niobium cobalt boride (NbCo<sub>10</sub>B<sub>3</sub>) (Fm-3m)
functional: r2SCAN
electric field gradient (EFG) V<sub>zz</sub> at niobium nuclei: 0.00 ×10²¹ V/m²
electric field gradient (EFG) V<sub>zz</sub> at boron nuclei: 0.17 ×10²¹ V/m²
EFG asymmetry parameter η at the B site: 0.00
magnitude of the B quadrupole coupling constant: 0.171 MHz
highest pure quadrupole resonance frequency of boron: 0.085 MHz

potassium barium neptunium sulfide (KBa<sub>2</sub>NpS<sub>5</sub>) (Immm)
functional: HSE06
calculated minimum vertical gap between the valence and conduction bands: 1.49 eV